Simulation summary

## Ru (0001), bare, reaction HfCl4 → HfCl3* + Cl* at a full inhibitor layer of methanethiol (bound by MeSH → CH3S* + ½ H2; 6.3 per nm²), slab cell with a surface area of 1.57 nm²
rev-vdW-DF2//r2SCAN+rVV10 results
remark: not checked against measurements
ΔE, separated reactants → adsorbed products: -0.38 eV

## reaction IrCp(CO)* → Ir(Cp)* + CO* on Ir(111)
optB88-vdW//rev-vdW-DF2 results
remark: this method puts whole depositions too far uphill
reaction energy E_rxn, non-interacting separate adsorbates: -0.39 eV

## reaction Mo(PhEt)* + O* → Mo(cyclo[C(CHCH3)CHCHCHCHCH])* + OH* on Mo(110), PhEt: ethylbenzene
rev-vdW-DF2 results
remark: this method puts whole depositions too far uphill
reaction energy E_rxn, non-interacting separate adsorbates: 0.59 eV

## conversion of adsorbed CH2CHCO and adsorbed oxygen into adsorbed CH2CCO and adsorbed OH on Rh(111)
rev-vdW-DF2 results
remark: not checked against measurements
reaction energy E_rxn, non-interacting separate adsorbates: 0.50 eV

## amorphous SiO2 with 4.1 OH/nm², reaction O-[C6H15Si]* + HfCp(NMe2)3 → O-Hf(C5H5)(NMe2)2* + [C6H15Si]NMe2 (HfCp(NMe2)3 = (cyclopentadienyl)tris(dimethylamido)hafnium) at a full inhibitor layer of butyl(dimethylamino)dimethylsilane (bound by SiMe2(nBu)(NMe2) + H* → SiC6H15* + C2H7N; 2.1 per nm²), slab cell with a surface area of 1.45 nm²
rev-vdW-DF2//r2SCAN+rVV10 results
remark: not checked against measurements; one patch of a glass that a learned potential made; the separated products may be too high; the slab has a lower form
reaction energy between isolated reactants and isolated products: 0.04 eV

## WOI* → WO* + I* on W(110)
r2SCAN+rVV10//rev-vdW-DF2 results
remark: this method puts whole depositions too far uphill
reaction energy E_rxn, non-interacting separate adsorbates: 0.27 eV